First-principles data

crystal & space group & case & method & remark & result \\
\hline
BaPb2F6 & Immm & under 2.5 GPa pressure & r²SCAN & - & computed E_g (direct) 5.328 eV \\
Al5Sb3Se3 & Pmm2 & lattice fixed to that of Al5As3Se3 & r²SCAN & - & mean nearest-neighbour distance 2.400 Å; average of the 4 shortest interatomic distances from the Sb site 2.537 Å \\
MgCd3Pt4In4 & P-43m & - & PET-OMAD-S (machine-learned potential) & - & ΔE_f -0.39 eV atom⁻¹ \\
Cu3AsSe3S & R3m & under 2 GPa pressure & r²SCAN & - & lowest optical-branch frequency at the BZ center (negative for an imaginary mode) 61.73 cm⁻¹ \\
HfW & Fd-3m & - & r²SCAN & - & ΔE_f 0.16 eV atom⁻¹ \\
In2Ga5P7 & I-4m2 & - & PBEsol & - & V/N 21.5 Å^3/atom \\
CH2N4 & P1 & at 2 GPa & rVV10 & without LO-TO splitting & highest-frequency Γ mode without LO–TO splitting 3242 cm⁻¹ \\
BaCaN4 & C2 & (001) in-plane biaxial strain of -2% & PET-OMat-S (machine-learned potential) & - & V/N 15.8 Å^3/atom \\
Sb2O2Se & P2_1/m & - & HSE06+D3(BJ) & - & computed E_gap 2.26 eV \\
Pd2Cl5F3 & Cm & -1.2% biaxial strain in the (001) plane & CHGNet 0.3.0 (machine-learned potential) & - & lowest optical-branch frequency at the BZ center (negative for an imaginary mode) 28.16 cm⁻¹ \\
IrTaO4 & I4_1md & - & AM05 & doubtful: it includes the strain energy of another functional's geometry & ΔE_f -1.79 eV atom⁻¹ \\
BiFeB2O6 & R-3 & lattice fixed to that of YFeB2O6 & r²SCAN-L & - & magnetization M 0.50 μB per atom \\